Compound; Symmetry; Case; Theory; Remark; Result
TlFe(CO₃)(SeO₃); R3, no. 146; (0001) facet; r²SCAN+U+rVV10; -; surface energy per unit area 0.37 J/m²
ordered In₀.₇₅Al₁.₂₅O₃; Ia3̄d, no. 230; -; HSE06 hybrid DFT; -; formation energy per atom -2.52 eV/atom
CuAlGe2N4; Pc; -; DD-r²SCANH with spin-orbit coupling; -; difference between the lowest direct and fundamental band gaps (E_dir − E_g) in DD-r2SCANH 0.00 eV
Ba3La2Bi3; P63/mcm; (0001) surface; r2SCAN meta-GGA; on the first side of (0001), nearest to Ba; energy of dissociatively adsorbed CH₄ with adjacent fragments, using the r²SCAN functional -1.09 eV
AlSi₂B₄O₅N₄(OH); P1̄, no. 2; -; r2SCAN meta-GGA; -; "shear modulus 50 GPa; Young's modulus of elasticity 122 GPa"
K₁₂BaY₁₃SbS₂₅; P1, no. 1; -; r2SCAN meta-GGA; -; cell volume per atom 26.3 A^3/atom
BaTi₄O₃N₃; I4/mmm, no. 139; -; r2SCAN meta-GGA; -; "mass density 5.42 g cm⁻³; decomposition energy (negative if stable) 65 meV atom⁻¹; cohesive energy of the solid 6.50 eV/atom; Fermi-level density of states 0.38 per eV per atom"
Cs₂SrB₃CN₂; C2, no. 5; -; r²SCAN+rVV10; -; "mass density 2.88 g cm⁻³; decomposition energy (negative if stable) 70 meV atom⁻¹; cohesive energy of the solid 5.11 eV/atom; Fermi-level density of states 0.25 per eV per atom"